Calculated properties

Within r2SCAN+rVV10, LiGaTe2 in P41212 is found to have a heat of formation of -0.7 eV atom⁻¹.